Calculated properties

* HfFeCo4 (F-43m), neutral H in an interstitial position (H_i), supercell size: 24 atoms: r2SCAN+rVV10 DOS within ~0.4 eV of EF 0.882 states/eV per atom, spin polarization P close to the Fermi level -57.82 %, total magnetic moment per cell 34.86 μ_B, maximum spin magnetic moment on a single atom 3.096 μ_B